[DD-RSH-CAM] hafnium zirconate (HfZrO4) (space group No. 4), Na_Zr, alloy with ordered site occupancies: off-center distance of the Na dopant, charge state +1 = 0.33 angstrom